Calculated properties

## copper niobium oxide (CuNbO3) [R-3]
r2SCAN results
formation energy: -2.1 eV/atom

## NaSnVCl6 [P-31c]
r2SCAN+U+rVV10 results
formation energy: -1.5 eV/atom

## MgZn(TeO3)2 [C2/c]
r2SCAN results
formation energy: -1.5 eV/atom

## Cu2GeTe2 [C2/c]
r2SCAN+rVV10 results
formation energy: 0.0 eV/atom

## Ba-Pt-Au compound BaPt2Au [R-3m]
r2SCAN results
formation energy: -0.6 eV/atom

## Am2Ge2O7 [Fd-3m]
r2SCAN results
formation energy: -2.5 eV/atom

## SbBrF8 [Pcca]
r2SCAN+rVV10 results
formation energy: -1.9 eV/atom
experiment: SbBrF8 (phase not stated): formation enthalpy = -1.838 eV/atom

## Ga3O3N [Pm]
r2SCAN results
formation energy: -1.6 eV/atom

## Sc6Ni16Ga7 [Fm-3m]
r2SCAN results
formation energy: -0.6 eV/atom

## Cu3GeSe2S2 [Fmm2]
r2SCAN results
formation energy: -0.4 eV/atom

## potassium lithium platinum fluoride (K3Li2PtF9) [P-3m1]
r2SCAN results
formation energy: -2.6 eV/atom

## lead iridium fluoride (PbIrF7) [P-1]
r2SCAN+rVV10 results
formation energy: -2.0 eV/atom